DFT results

Calculations on the etch step (*Ge)(*GeH)(*Si)SiH + H2O(g) + H2O(g) → (*Ge)(*GeH)(*Si)Si(OH) + H2(g) + H2O(g) (H2O replacing H, with a second H2O as the proton's relay) on Si0.5Ge0.5(100)-(2×1), with one H on each dimer atom (at a site where one Si atom starts bonded to H at 1.49, Si at 2.36, Ge at 2.40, Ge at 2.45 Å, 1.22 nm² cell) with transition-state theory on rev-vdW-DF2//r2SCAN+rVV10 (remark: r2SCAN+rVV10 missed its lab check on barriers; one random arrangement of the alloy) yield a log10 of the rate constant of crossing the barrier in s⁻¹ (from the adsorbed state, 25 °C) of -5.1, a log10 of the rate constant of crossing the barrier in s⁻¹ (from the adsorbed state, 250 °C) of 1.4 and a log10 of the rate constant of crossing the barrier in s⁻¹ (from the adsorbed state, 600 °C) of 4.6.
With transition-state theory on ωB97M-V//r2SCAN+rVV10 with a CCSD(T) cluster correction, we obtain for the reaction Ge2H6(g) + H* → GeH3* + GeH4(g) (exchange with a surface group; the molecule's Ge atom gives one of its own H atoms to the leaving group, and takes the surface's) at a surface Si atom on hydrogen-covered silicon (001) 2×1 surface (in-plane supercell area 2.36 nm²) (remark: not checked against measurements; a lower path may exist) a log10 of the rate constant of crossing the barrier in s⁻¹ (from the adsorbed state, 800 °C) of 4.4 and a log10 of the rate constant of crossing the barrier in s⁻¹ (from the adsorbed state, 1000 °C) of 5.8.
With transition-state theory on r2SCAN+rVV10, we obtain for the reaction O-H* + O-AlEt2* → (O)2AlEt* + C2H6 (later ligand exchange; following O-H* + AlEt3 → O-AlEt2* + C2H6; the grafted Al is bonded to one O and one OH of the surface) on OH-terminated α-Al2O3(0001) with a bridging-OH coverage of 15.3 per nm² (in-plane supercell area 1.37 nm²) (remark: this method missed its lab check on barriers) a log10 of the rate constant of crossing the barrier in s⁻¹ (100 °C) of 4.8, a log10 of the rate constant of crossing the barrier in s⁻¹ (200 °C) of 6.6, a log10 of the rate constant of crossing the barrier in s⁻¹ (300 °C) of 7.8 and a log10 of the rate constant of crossing the barrier in s⁻¹ (400 °C) of 8.6.
With transition-state theory on HSE06-D3(BJ)//r2SCAN+rVV10, we obtain for the reaction SiH2(g) + CH3* → CH2(SiH3)* (insertion in a surface bond) at a surface Si atom at a step's edge on 4H-SiC(000-1) with bilayer-height steps and H termination away from the reaction site (neighbouring Si capped by H, 2.62 nm² simulation cell) (remark: not checked against measurements) a log10 of the rate constant of crossing the barrier in s⁻¹ (from the adsorbed state, 1100 °C) of 8.7, a log10 of the rate constant of crossing the barrier in s⁻¹ (from the adsorbed state, 1350 °C) of 9.3 and a log10 of the rate constant of crossing the barrier in s⁻¹ (from the adsorbed state, 1600 °C) of 9.7.
With transition-state theory on RPBE//r2SCAN+rVV10, we obtain for the etch step (*Ge)GeCl3 → *GeCl + GeCl2(g) (GeCl2 leaving; once the site has reacted with 2 HCl) on Ge(100)-(2×1):Cl with one Cl on each dimer atom (1.28 nm² slab cell) (remark: r2SCAN+rVV10 missed its lab check on barriers; includes the strain of a crowded layer) a log10 of the rate constant of crossing the barrier in s⁻¹ (25 °C) of 0.1, a log10 of the rate constant of crossing the barrier in s⁻¹ (250 °C) of 5.8 and a log10 of the rate constant of crossing the barrier in s⁻¹ (600 °C) of 8.8.
With transition-state theory on HSE06-D3(BJ)//r2SCAN+rVV10, we obtain for the reaction N-SiH(NMe2)2* + NH3 → N-SiH(NH2)(NMe2)* + HNMe2 (co-reactant's ligand exchange; following N-H* + SiH(NMe2)3 → N-SiH(NMe2)2* + HNMe2; the grafted Si is bonded to one NH of the surface) on NH2/NH-terminated β-Si3N4(0001) (6.0 NH2 nm⁻², 6.0 NH nm⁻²) (in-plane supercell area 1.50 nm²) (remark: r2SCAN+rVV10 missed its lab check on barriers) a log10 of the rate constant of crossing the barrier in s⁻¹ (from the adsorbed state, 300 °C) of -2.7 and a log10 of the rate constant of crossing the barrier in s⁻¹ (from the adsorbed state, 400 °C) of -0.6.
Calculations on the etch step *Al + *Cl → AlCl(g) (the Al is an adatom, and takes Cl from the terrace) on (111) surface of aluminum carrying 0.9 Cl per nm² on the terrace (1.10 nm² slab cell) with transition-state theory on r2SCAN+rVV10 (remark: not checked against measurements; the products lie above the transition state; the saddle may be that of another motion) yield a log10 of the rate constant of crossing the barrier in s⁻¹ (25 °C) of 11.5, a log10 of the rate constant of crossing the barrier in s⁻¹ (250 °C) of 11.9 and a log10 of the rate constant of crossing the barrier in s⁻¹ (600 °C) of 12.1.
Calculations on the etch step (*O)3Si(CH3) + HF(g) + NH3(g) → (*O)2SiF(CH3) + *OH + NH3(g) (HF breaking the Si-O back bond, with NH3 as the proton's relay) on a-SiO2 with Si-CH3 species at an areal density of 4.1 nm⁻² (four-coordinate Si site, Si-O = 1.62/1.64/1.67 Å and Si-C = 1.85 Å in the initial state, 1.62 Å bond dissociates, 1.45 nm² periodic cell) with transition-state theory on RPBE//r2SCAN+rVV10 (remark: r2SCAN+rVV10 missed its lab check on barriers; may include the release of crowding strain; one patch of a glass that a learned potential made; one site of one small amorphous model; the products lie above the transition state) yield a log10 of the rate constant of crossing the barrier in s⁻¹ (from the adsorbed state, 25 °C) of -3.9, a log10 of the rate constant of crossing the barrier in s⁻¹ (from the adsorbed state, 250 °C) of 2.7 and a log10 of the rate constant of crossing the barrier in s⁻¹ (from the adsorbed state, 600 °C) of 6.2.
With transition-state theory on rev-vdW-DF2//r2SCAN+rVV10, we obtain for the reaction O-H* + O-ZnEt* → (O)2Zn* + C2H6 (later ligand exchange; following O-H* + ZnEt2 → O-ZnEt* + C2H6; the grafted Zn is bonded to one O and one OH of the surface) on hydroxylated monoclinic HfO2(-111) with 2.3 terminal and 2.3 bridging OH/nm² (in-plane supercell area 1.31 nm²) (remark: r2SCAN+rVV10 missed its lab check on barriers) a log10 of the rate constant of crossing the barrier in s⁻¹ (100 °C) of -9.4, a log10 of the rate constant of crossing the barrier in s⁻¹ (200 °C) of -4.8, a log10 of the rate constant of crossing the barrier in s⁻¹ (300 °C) of -1.8 and a log10 of the rate constant of crossing the barrier in s⁻¹ (400 °C) of 0.3.
With transition-state theory on rev-vdW-DF2//r2SCAN+rVV10, we obtain for the reaction AlMe* → Al* + Me* (further dissociation; following AlMe3 → AlMe2* + Me* and then AlMe2* → AlMe* + Me*; the grafted Al is bonded to four Mo of the surface) on unpassivated Mo(110) surface (in-plane supercell area 1.12 nm²) (remark: not checked against measurements) a log10 of the rate constant of crossing the barrier in s⁻¹ (100 °C) of 2.2, a log10 of the rate constant of crossing the barrier in s⁻¹ (200 °C) of 4.2, a log10 of the rate constant of crossing the barrier in s⁻¹ (300 °C) of 5.5 and a log10 of the rate constant of crossing the barrier in s⁻¹ (400 °C) of 6.4.
Calculations on the etch step *ReF3 + *F → ReF4(g) (the Re is an adatom, and takes F from the terrace) on (0001) surface of rhenium carrying 8.6 F per nm² on the terrace (1.05 nm² slab cell) with transition-state theory on r2SCAN+rVV10 (remark: not checked against measurements; the products lie above the transition state) yield a log10 of the rate constant of crossing the barrier in s⁻¹ (25 °C) of 5.3, a log10 of the rate constant of crossing the barrier in s⁻¹ (250 °C) of 8.6 and a log10 of the rate constant of crossing the barrier in s⁻¹ (600 °C) of 10.3.
Calculations on the reaction H* + H* → H2(g) (recombinative desorption) at the two atoms of one dimer (Si-H and Si-H) on H-covered Si(001)-2×1, with one As atom just under the site (in-plane supercell area 2.36 nm²) with transition-state theory on rev-vdW-DF2//r2SCAN+rVV10 (remark: r2SCAN+rVV10 missed its lab check on barriers) yield a log10 of the rate constant of crossing the barrier in s⁻¹ (400 °C) of -1.2, a log10 of the rate constant of crossing the barrier in s⁻¹ (600 °C) of 2.3, a log10 of the rate constant of crossing the barrier in s⁻¹ (800 °C) of 4.5 and a log10 of the rate constant of crossing the barrier in s⁻¹ (1000 °C) of 6.0.
Calculations on the reaction Sb (adatom) + Ge (top layer) → Sb (top layer) + Ge (adatom) (an adatom's exchange into the top layer) on clean Si(001)-2×1, with its top layer of Ge (2.36 nm² cell) with transition-state theory on RPBE//r2SCAN+rVV10 (remark: not checked against measurements) yield a log10 of the rate constant of crossing the barrier in s⁻¹ (400 °C) of 7.3, a log10 of the rate constant of crossing the barrier in s⁻¹ (600 °C) of 8.6, a log10 of the rate constant of crossing the barrier in s⁻¹ (800 °C) of 9.4 and a log10 of the rate constant of crossing the barrier in s⁻¹ (1000 °C) of 10.0.
Calculations on the ligand transfer O* + Hacac → O-H* + acac*, which hands acac to a top In atom (originally bonded to 5 O) on clean In2O3(111), bixbyite (D5_3) structure (1.78 nm² slab cell) with transition-state theory on rev-vdW-DF2//r2SCAN+rVV10 (remark: not checked against measurements) yield a log10 of the rate constant of crossing the barrier in s⁻¹ (from the adsorbed state, 150 °C) of 10.9, a log10 of the rate constant of crossing the barrier in s⁻¹ (from the adsorbed state, 250 °C) of 11.3 and a log10 of the rate constant of crossing the barrier in s⁻¹ (from the adsorbed state, 350 °C) of 11.6.
With transition-state theory on r2SCAN+rVV10, we obtain for the etch step *PtF3 + *F → PtF4(g) (the Pt is an adatom, and takes F from the terrace) on (111) surface of platinum carrying 3.7 F per nm² on the terrace (1.07 nm² slab cell) (remark: not checked against measurements; its electronic state is in doubt; the products lie above the transition state) a log10 of the rate constant of crossing the barrier in s⁻¹ (25 °C) of 2.0, a log10 of the rate constant of crossing the barrier in s⁻¹ (250 °C) of 6.8 and a log10 of the rate constant of crossing the barrier in s⁻¹ (600 °C) of 9.3.
Calculations on the reaction CH3* + H* → CH4(g) (recombinative desorption) at two top atoms that surface each other across a trough (Ga-CH3 and N-H) on otherwise unpassivated GaN(10-10) surface (in-plane supercell area 1.32 nm²) with transition-state theory on ωB97M-V//r2SCAN+rVV10 (remark: r2SCAN+rVV10 missed its lab check on barriers) yield a log10 of the rate constant of crossing the barrier in s⁻¹ (700 °C) of 4.7, a log10 of the rate constant of crossing the barrier in s⁻¹ (900 °C) of 6.1 and a log10 of the rate constant of crossing the barrier in s⁻¹ (1100 °C) of 7.2.
With transition-state theory on rev-vdW-DF2//r2SCAN+rVV10, we obtain for the reaction Al (second layer) + Si (top layer) → Al (top layer) + Si (second layer) (direct exchange between the top two layers; the two bonded atoms swap places directly, with no adatom or vacancy to help) on clean strained Si(001)-(2×1), ε∥ = +3.0% (in-plane supercell area 2.51 nm²) (remark: not checked against measurements; a bare dimer is flat rather than buckled in some state; its electronic state is in doubt; on this stretched face a flat dimer may be lower) a log10 of the rate constant of crossing the barrier in s⁻¹ (from an intermediate, 400 °C) of 2.1, a log10 of the rate constant of crossing the barrier in s⁻¹ (from an intermediate, 600 °C) of 4.7, a log10 of the rate constant of crossing the barrier in s⁻¹ (from an intermediate, 800 °C) of 6.4 and a log10 of the rate constant of crossing the barrier in s⁻¹ (from an intermediate, 1000 °C) of 7.5.
With transition-state theory on rev-vdW-DF2//r2SCAN+rVV10, we obtain for the reaction O-H* + O-GaMe2* → (O)2GaMe* + CH4 (later ligand exchange; following O-H* + GaMe3 → O-GaMe2* + CH4; the grafted Ga is bonded to one O and one OH of the surface) on hydroxylated rutile SnO2(110) with 4.7 on-top OH and 4.7 bridging OH per square nanometre (in-plane supercell area 1.29 nm²) (remark: r2SCAN+rVV10 missed its lab check on barriers; other bonds change too; sensitive to the slab's thickness) a log10 of the rate constant of crossing the barrier in s⁻¹ (100 °C) of -2.8, a log10 of the rate constant of crossing the barrier in s⁻¹ (200 °C) of 0.4, a log10 of the rate constant of crossing the barrier in s⁻¹ (300 °C) of 2.4 and a log10 of the rate constant of crossing the barrier in s⁻¹ (400 °C) of 3.9.
Calculations on the reaction Ga(C2H5)3(g) + H* → Ga(C2H5)2* + C2H6(g) (exchange with a surface group; the molecule's C atom bonds to the surface group's H atom, and the rest of the molecule stays on the surface) at a surface P atom on H-capped InP(001)-2×2 (dimers with one H each, 1.39 nm² simulation cell) with transition-state theory on ωB97M-V//r2SCAN+rVV10 (remark: not checked against measurements) yield a log10 of the rate constant of crossing the barrier in s⁻¹ (from the adsorbed state, 400 °C) of 3.8, a log10 of the rate constant of crossing the barrier in s⁻¹ (from the adsorbed state, 550 °C) of 5.4 and a log10 of the rate constant of crossing the barrier in s⁻¹ (from the adsorbed state, 700 °C) of 6.5.
With transition-state theory on RPBE//r2SCAN+rVV10, we obtain for the reaction In (second layer) + Ge (top layer) → In (top layer) + Ge (second layer) (direct exchange between the top two layers; the two bonded atoms swap places directly, with no adatom or vacancy to help) on clean Si(001)-(2×1) surface with Ge as the topmost atomic layer (in-plane supercell area 2.36 nm²) (remark: not checked against measurements) a log10 of the rate constant of crossing the barrier in s⁻¹ (400 °C) of 8.0, a log10 of the rate constant of crossing the barrier in s⁻¹ (600 °C) of 9.1, a log10 of the rate constant of crossing the barrier in s⁻¹ (800 °C) of 9.8 and a log10 of the rate constant of crossing the barrier in s⁻¹ (1000 °C) of 10.3.
Calculations on the ligand transfer F* + In(CH3)3 → CH3* + InF(CH3)2, which hands CH3 to a top Zn atom (originally bonded to 4 F and 1 O) on fluorine-passivated wurtzite ZnO(10-10) with 11.9 fluorine atoms per nm² (1.34 nm² slab cell) with transition-state theory on r2SCAN+rVV10 (remark: this method missed its lab check on barriers; a higher saddle may lie on the way; the barrier may be largely the molecule's release from another site; the products lie above the transition state; the surface is metastable, as it has a lower form) yield a log10 of the rate constant of crossing the barrier in s⁻¹ (from the adsorbed state, 150 °C) of 9.0, a log10 of the rate constant of crossing the barrier in s⁻¹ (from the adsorbed state, 250 °C) of 9.8 and a log10 of the rate constant of crossing the barrier in s⁻¹ (from the adsorbed state, 350 °C) of 10.3.
With transition-state theory on HSE06-D3(BJ)//r2SCAN+rVV10, we obtain for the ligand transfer O* + SOCl2 → O-SOCl* + Cl*, which hands Cl to a top Ti atom (originally bonded to 5 O) on bare (110) surface of rutile TiO2 (1.15 nm² slab cell) (remark: not checked against measurements; sensitive to the slab's thickness) a log10 of the rate constant of crossing the barrier in s⁻¹ (from the adsorbed state, 150 °C) of 8.3, a log10 of the rate constant of crossing the barrier in s⁻¹ (from the adsorbed state, 250 °C) of 9.0 and a log10 of the rate constant of crossing the barrier in s⁻¹ (from the adsorbed state, 350 °C) of 9.5.
With transition-state theory on rev-vdW-DF2//r2SCAN+rVV10, we obtain for the reaction N-H* + N-AlMeCl* → (N)2AlCl* + CH4 (later ligand exchange; following N-H* + AlMe2Cl → N-AlMeCl* + CH4; the grafted Al is bonded to one N and one NH2 of the surface) on AlN(10-10), with one NH2 on each top Al and one H on each top N (0.93 nm² cell) (remark: r2SCAN+rVV10 missed its lab check on barriers; may be largely strain) a log10 of the rate constant of crossing the barrier in s⁻¹ (100 °C) of -7.1, a log10 of the rate constant of crossing the barrier in s⁻¹ (200 °C) of -2.9, a log10 of the rate constant of crossing the barrier in s⁻¹ (300 °C) of -0.2 and a log10 of the rate constant of crossing the barrier in s⁻¹ (400 °C) of 1.8.